1. gallium(III) nitride, Ga-vacancy-assisted migration of Ga-site Sc, path: the lowest for long-range travel within one plane, charge -3: DFT-HSE06 (remark: a rival form or path lies close; not checked against measurements) pressure derivative of the migration barrier, dE_m/dP -2.2 Å^3, rate of change of the diffusion barrier with equibiaxial tensile strain in the (001) plane 109 meV/%, (∂E_m/∂ε)_min over orientations, uniaxial stress along [100], tension positive -22 meV/%, max. dE_m/dε over orientations (uniaxial stress ∥ [100], tensile ε > 0) 141 meV/%
2. Ru [P63/mmc], Pt on Ru's site at the prismatic ⟨a⟩ edge dislocation, Burgers vector 1/3⟨11-20⟩, line along [0001], glide plane (1-100), one defect per 8.5 Å of line: DFT-PBEsol nearest-neighbor distance of Pt at the dislocation core 2.62 Å, Löwdin atomic charge of Pt at the dislocation core 0.24 e, distance of the lowest-energy site from the dislocation core centre 1.6 Å, excess Voronoi cell volume at its preferred segregation site in the solute-free core 21.2 %
3. reaction Mo(Cp)* → Mo(cyclo[CCHCHCHCH])* + H* on Mo(321): optB88-vdW//rev-vdW-DF2 (remark: this method puts whole depositions too far uphill) reaction energy with each species adsorbed separately -0.55 eV
4. amorphous phase of Mo50Al50, quenched from the melt: LDA on PBEsol geometries (remark: a learned potential made the glass) density of states at the Fermi level 0.58 states/(eV atom)
5. β-silicon nitride [P6_3/m, #176], P_Si defect, charge +1, Cs symmetry, atom: the defect's P, with 4 N as neighbours: DFT-r2SCAN highest local vibrational mode (LVM) frequency with only this atom allowed to move 641 cm^-1, Einstein-oscillator wavenumber ν̃_E for one atom vibrating along its second-stiffest axis in an otherwise rigid lattice 631 cm^-1, Einstein wavenumber along the softest principal axis (all other atoms fixed) 605 cm^-1
6. a-In–Ga–Zn–O with cation ratio In:Ga:Zn = 2:1:2, O atom (bonded to 2 In and 2 Zn; 2.85 Å from the defect) at an O vacancy holding two H (charge +2; as one H on metal and a hydroxyl; the missing O was bonded to 3 In and 1 Ga; nearest metals Ga at 1.8 Å, In at 2.3 Å, In at 2.5 Å, In at 2.5 Å and Ga at 3.6 Å): LAK on r²SCAN geometries (remark: such values missed their lab check; a learned potential made the glass; the sign means little, as η is near 1) C_Q (e²qQ/h) of ¹⁷O 1.14 MHz
7. Si0.5Ge0.5(100)-(2×1), with one F on each dimer atom, etch step (*Ge)(*Si)SiF2 + HF(g) → (*Ge)SiF3 + *SiH (HF breaking the Si-Si back bond; once the site has reacted with 1 F2), at the Si that starts bonded to F at 1.59, F at 1.59, Si at 2.34 and Ge at 2.38 Å, whose 2.34 Å bond breaks, 1.22 nm² cell: HSE06-D3(BJ)//r²SCAN+rVV10 (remark: r2SCAN+rVV10 missed its lab check on barriers; one random arrangement of the alloy) activation energy E_a with respect to the adsorbed reactant state 1.59 eV, TS energy relative to isolated reactants 1.20 eV, E_a (reverse) 2.25 eV
8. gaseous TiMeCl2⁺, singlet, cation of: dichloro(methyl)titanium: ωB97X-D3(BJ) zero point energy (ZPE) 1.020 eV, minimum harmonic frequency ω_min 108 cm^-1, largest harmonic wavenumber 3168 cm^-1
9. monoclinic (P21/c) Hf0.5Zr0.5O2 with Ce on 6.25% of the cation sites, clamped to the polar phase's (001) plane at -3% biaxial strain, in its own lowest orientation, one quasi-random Hf15Zr15Ce2O64 cell: DFT (LDA) (remark: not checked against measurements) energy difference from the polar Pca2_1 film, E − E_film(Pca2_1) -15.3 meV per formula unit
10. additional Rh atom in F-doped silica glass (SiOF) with 7% F, q = -1, E_F = E_g/2 above the VBM, average of the lowest-energy sites of all cells: HSE06 on r²SCAN geometries (remark: not checked against measurements; the glass is a bond-switching model) solution energy referenced to the isolated Rh atom 1.28 eV
11. rearranged hydroxylated (OH-terminated) hexagonal La2O3(0001) surface at an adsorbed HCl coverage of 3.3 nm⁻², lateral cell area of 1.20 nm²: r²SCAN+rVV10 (remark: a rebuilt layer, which a real surface needn't reach) mean Bader charge (added H bonded to 1 La and 1 O) 0.59 e, mean H-La bond length (added H bonded to 1 La and 1 O) 2.589 Å, mean H-O bond length (added H bonded to 1 La and 1 O) 0.999 Å
12. interstitial O2 in a-InGaZnO with In:Ga:Zn = 4:1:1, adjacent to a void, where the charge 0 state is a triplet O2 molecule with no metal bound to either O: DFT-HSE06 (remark: a learned potential made the glass; not checked against measurements, and a related check on crystals missed; one site in one model) (−2/0) defect level below the bottom of the conduction band 0.77 eV, (−1/0) defect level below the bottom of the conduction band 0.75 eV, (−2/−1) defect level below the bottom of the conduction band 0.78 eV
13. hydroxyl-terminated α-Al2O3(0001) at a bridging OH coverage of 15.3 nm⁻², F atom (bonded to Hf) of intact adsorbed HfF4, 0.73 nm⁻² coverage: r²SCAN ΔSCF on r²SCAN+rVV10 geometries (remark: its lab check passed, but had no case like this) F 1s XPS peak position on a binding-energy scale zeroed at the adsorbate-free surface's vacuum level and calibrated with one measured line 687.51 eV
14. gaseous GaH2(OEt), name: ethoxodihydridogallium: ωB97X-D3(BJ) Hirshfeld charge of the gallium atom 0.49 e, partial charge (Hirshfeld) per terminal H on the central Ga -0.12 e, Hirshfeld group charge q(OEt) -0.26 e
15. the aqueous cleavage of the Si-O bond of Si(OH)2-O in the ring Si(OH)2O(Si(OH)2O) (a cluster model of strained SiO2) by H3PO4, 3 further explicit waters, etchant at 1 mol/L, associative path: r²SCAN-D4/SMD//B3LYP-D4 (remark: this method missed its lab check) overall free-energy barrier ΔG‡ (25 °C, largest climb from the reactants or any earlier minimum) 13.0 kJ/mol, log10 k (Eyring, per bond, k in s⁻¹, 25 °C, 1 M etchant) 10.5
16. the reaction Ir(C2H4)2(Cp)* → Ir(cyclo[CCHCHCHCH])(C2H4)2* + H* on Ir(211): optB88-vdW//rev-vdW-DF2 (remark: this method puts whole depositions too far uphill) reaction energy with each species adsorbed separately -1.86 eV
17. gaseous GeH(OMe)3⁺, doublet, cation of: trimethoxygermane: ωB97X-D3(BJ) minimum Hirshfeld spin population on a single methoxide ligand 0.02, maximum spin population on one MeO ligand (Hirshfeld) 0.96
18. Zr + Ba system (two neutral atoms in free space), state: lowest found, energy reference: free atoms: scalar-relativistic Hartree-Fock (remark: not checked against measurements) interaction energy at a separation of 0.8 Å 651.1 eV, interaction energy at a separation of 0.9 Å 423.4 eV, interaction energy at a separation of 1 Å 285.9 eV, interaction energy at a separation of 1.1 Å 196.1 eV, interaction energy at a separation of 1.2 Å 135.3 eV, interaction energy at a separation of 1.3 Å 93.76 eV
19. an isolated pair of neutral Cl and Sc atoms, lowest electronic state found: scalar-relativistic r²SCAN HOMO energy at 1 Å -3.18 eV, HOMO energy at 1.1 Å -3.01 eV, HOMO energy at 1.2 Å -2.84 eV, HOMO energy at 1.3 Å -3.67 eV, HOMO energy at 1.4 Å -3.61 eV, HOMO energy at 1.5 Å -3.64 eV
20. amorphous In2O3, In atom (neighbours O at 2.04, 2.08, 2.19, 2.19 and 2.33 Å; nearest metal In at 3.17 Å; 2.91 Å from the defect) at interstitial H (charge +1; as a hydroxyl; nearest metals In at 2.6 Å, In at 2.8 Å, In at 2.9 Å, In at 3.2 Å and In at 3.3 Å): DFT-r2SCAN (remark: not checked against measurements; a learned potential made the glass; without the cell's charged background, about 0.2 eV higher per unit of positive charge; with the core hole its sign may differ) initial-state indium 1s core-electron binding energy minus its mean value in the film without defects 0.07 eV, change in the atom's initial-state In 1s binding energy on introducing the defect 0.31 eV
21. gaseous SiF2BrI, name: bromodifluoroiodosilane: CCSD(T)//ωB97X-D3(BJ) IE_v 10.44 eV, adiabatic IP 10.20 eV
22. ZnF2(110), ligand transfer F* + BCl3 → Cl* + BFCl2, which hands Cl to a top Zn atom (originally bonded to 5 F), 1.65 nm² cell: ωB97M-V//r²SCAN+rVV10 (remark: r2SCAN+rVV10 missed its lab check on barriers; no saddle was found) energy barrier from the adsorbed state 0.38 eV, highest overall barrier between any state and a later state, with the desorption step counted 0.38 eV
23. CHC(CF3)O* → CHC(CF2)O* + F* on Cu(111): harmonic transition-state theory on r²SCAN+rVV10//rev-vdW-DF2 (remark: the same calculation in rev-vdW-DF2 missed its lab check on barriers) lg(k_fwd/s⁻¹) at 200 °C 3.8, lg(k_fwd/s⁻¹) at 300 °C 5.4, lg(k_fwd/s⁻¹) at 400 °C 6.5, log₁₀(k_−1/s⁻¹), reverse step, per site with θ = 1 for each reacting adsorbate, T = 300 °C 10.5
24. first transition state in the aqueous cleavage of the Si-O bond of Si(OSiH3)2(OH)-OSiH3 (a cluster model of SiO2) by OH⁻ with N(CH3)4⁺, 3 further explicit waters, etchant at 1 mol/L, its parts already together, associative path; at this point: Si-O forms and H transfer: B3LYP-D4/C-PCM Si(central)–O(leaving) bond length 1.669 Å, modulus of the imaginary frequency ω_i 186 cm^-1, silicon–oxygen separation along the forming bond 2.407 Å, forming bond–leaving group bond angle 176 °
25. otherwise H-covered Si(001)-2×1, reaction SiH2Cl2(g) → SiHCl2* + H* (dissociative adsorption) at neighbouring atoms of two dimers in one row (bare Si and bare Si), 2.36 nm² cell: transition-state theory on rev-vdW-DF2//r²SCAN+rVV10 (remark: r2SCAN+rVV10 missed its lab check on barriers; a barrierless path may exist) log10(rate/s⁻¹) per free site from the gas at 1 Torr, 600 °C 4.4, log10(rate/s⁻¹) per free site from the gas at 1 Torr, 800 °C 4.0, log10(rate/s⁻¹) per free site from the gas at 1 Torr, 1000 °C 3.8
26. bare Ge(100) p(2×2) surface with tilted dimers, S atom (bonded to H and C, and to Ge of the surface) of intact adsorbed EtSH, 0.78 nm⁻² coverage: HSE06 ΔSCF on r²SCAN+rVV10 geometries (remark: not checked against measurements; less sure, as electrons probably drifted into a level that the hole pulls down) ΔE_B(S 2p3/2) relative to S bound to H and C in C₂H₅SH(g) -0.28 eV
27. gaseous SiMeF3⁻, doublet, anion of: trifluoro(methyl)silane: ωB97X-D3(BJ) (remark: the ion is at best metastable) minimum F atomic spin population (Hirshfeld) 0.03, maximum Hirshfeld atomic spin population for F 0.10
28. cubic scandium trialuminide [Pm-3m, #221], vacancy-assisted Ge migration, substitutional on the Al site, paired with an Al vacancy, chemical potentials limited by the elemental phases or spontaneous vacancy formation, competing compounds neglected: PBEsol on r²SCAN geometries (remark: the same calculation in r2SCAN missed its lab check; diffusion in real samples may be far faster) E_a for diffusion, equilibrium c_v, Al-rich 2.47 eV, E_a for diffusion, equilibrium c_v, Sc-rich 1.84 eV
29. free-standing (101) slab of tetragonal (P42/nmc) ZrO2 with 6 cation layers, indexed on a 3.6 × 3.6 × 5.2 Å cell, 1×2 cell, bare, doped with 2 Y for Zr and 1 O vacancy per 91 Å² cell, dopants in the second cation layer: one-shot HSE06 on r²SCAN+rVV10 orbitals and geometries (remark: the same calculation in r2SCAN+rVV10 missed its lab check) dopant segregation energy E_seg referenced to the film's middle layers (negative when segregation is favoured) -0.579 eV per Y
30. gaseous CH2NH, partial pressure 10 Pa in 100 Pa of N2: unimolecular rate theory on CCSD(T)//PBE0-D3(BJ) (remark: the same calculation in ωB97M-V missed its lab check on main-group rates) log₁₀ k_uni,tot (s⁻¹), upper bound for one-step decomposition at T = 100 °C -38.1, log₁₀ k_uni,tot (s⁻¹), upper bound for one-step decomposition at T = 200 °C -27.4, log₁₀ k_uni,tot (s⁻¹), upper bound for one-step decomposition at T = 300 °C -20.5, log₁₀ k_uni,tot (s⁻¹), upper bound for one-step decomposition at T = 400 °C -15.6
31. amorphous HfO2 surface bearing 6.7 OH groups per nm², reaction MoO2Cl2 → MoO2Cl* + Cl* at a full inhibitor layer of butanethiol (bound by BuSH + OH* → C4H9S* + H2O; 3.3 per nm²), less one molecule per cell,, lateral cell area: 1.19 nm²: rev-vdW-DF2//r²SCAN+rVV10 (remark: not checked against measurements; in the adsorbed product the ligand only bridges to the surface; one patch of a glass that a learned potential made) energy of the adsorbed products relative to the separated reactants -1.06 eV
32. cubic cobalt disilicide [Fm-3m, #225], freestanding 3.07 nm thick membrane with (111) surface orientation, made, 30 atomic planes, both surfaces ending in Si 0.77 Å above the adjacent Co plane as cut, ordered N overlayer adsorbed on the upper surface at a coverage of 8.2 atoms nm⁻²: DFT-r2SCAN (remark: this method missed its lab check on elements' work functions; the adsorbed layer is unstable against desorbing as molecules) (Φ_top + Φ_bottom)/2 5.39 eV